NiCl2, sheet
functional: PBEsol
E$_{f}$: -0.65 eV/atom